First-principles data

| crystal | system | functional | remark | out-of-plane IR intensity per cell [km/mol] |
|---|---|---|---|---|
| low-cristobalite SiO2(101) (single-silanol coverage: 4.9 nm⁻²) | band of the O-H stretch of OH bonded to Hf (the 2nd highest in wavenumber of 3 such; one mode per cell) at the reacting site before the step Hf-O-H* + Zr(NMe2)4 → Hf-O-Zr(NMe2)3* + HNMe2 (earlier: HfCl4 binds at O-H and loses Cl as HCl, then H2O replaces the grafted group's Cl with OH, releasing HCl (three times)), 1.6 nm² cell | PBEsol | not checked against measurements | 1.2 |